Simulation summary

Ta at the Cu Σ11 (332) symmetric tilt GB with [1-10] tilt axis (fcc), one solute atom per 1.20 nm²; PBEsol (remark: the same calculation in r2SCAN missed its lab check); segregation energy from a substitutional site in bulk Cu (negative if bound) (most stable site) -0.45 eV